| Compound | Symmetry | Method | Dimensionless Fröhlich parameter α (electrons) | Fröhlich polaron binding energy for electrons [meV] | Electron large-polaron effective mass [m₀] | Dimensionless Fröhlich parameter α (holes) | Eb of the large hole polaron [meV] | Effective mass of the large hole polaron [m₀] |
|---|---|---|---|---|---|---|---|---|
| mercury cadmium sulfide HgCd2S3 | Cc, monoclinic | r2SCAN+rVV10 | 0.52 | 14.7 | 0.115 | 1.34 | 38.21 | 1.012 |